Formula	Space group	Case	Functional	Remark	Substitution energy [eV]
LaRu2Ga3	P6/mmm	Zn substituting for Ga, 1 in 18	PBEsol	-	0.46
WC-type NbN	-	lanthanum substituting for niobium, 1-in-18 replacement	r2SCAN	-	3.94
orthorhombic La4Te7	Cmm2	bromine substituting for tellurium (5-fold site), 1-in-21 replacement	r2SCAN	doubtful	-0.49
orthorhombic Ga3AlP3As	Pmm2	tellurium substituting for phosphorus (site 3 of 6), 1-in-12 replacement	LDA	doubtful: it includes the strain energy of another functional's geometry	1.46
monoclinic Ca6MgGa	C2/m	aluminum substituting for gallium, 1-in-4 replacement	HSE06	-	0.42
rhombohedral Mg3ZrCu4	R-3m	molybdenum substituting for zirconium, 1-in-4 replacement	r2SCAN	-	1.62
Mg3La4Ag	P4/mmm	In substituting for Ag, 1 in 4	HSE06	-	-0.60
cubic Laves phase NbCo2	-	bismuth substituting for cobalt, 1-in-16 replacement	PET-OMat-S (machine-learned potential)	-	2.15
monoclinic PdSn4	C2/m	antimony substituting for tin (site 3 of 3), 1-in-24 replacement	r2SCAN	doubtful: it includes the strain energy of another functional's geometry	0.15
rhombohedral BaMgPdZn	R3m	indium substituting for magnesium, 1-in-8 replacement	AM05	doubtful: it includes the strain energy of another functional's geometry	-0.27
monoclinic NbAs2	C2/m	cobalt substituting for arsenic (8-fold site), 1-in-24 replacement	MACE-MPA-0 (machine-learned potential)	-	2.53
monoclinic Rb2Ag4S3	C2/m	selenium substituting for sulfur (site 2 of 3), 1-in-12 replacement	PET-OMat-S (machine-learned potential)	-	-0.06
tetragonal CaYSe2	P4/mmm	zirconium substituting for calcium, 1-in-8 replacement	PBEsol	-	1.92
orthorhombic V4MoCr3	Pmmm	cobalt substituting for chromium (14-fold site), 1-in-12 replacement	PBEsol	-	-0.55
tetragonal SrAcO2I	I4mm	bromine substituting for iodine, 1-in-5 replacement	PBEsol	-	-0.28
Ba4Hf3O10	I4/mmm	Pb substituting for Ba (9-fold site), 1 in 8	HSE06	-	3.99